According to GGA-PBEsol, alpha-cristobalite silica (space group P4₁2₁2, no. 92) (remark: doubtful: it includes the strain energy of another functional's geometry) has a relative total energy (P1 phase taken as zero) of -35.65 meV per atom.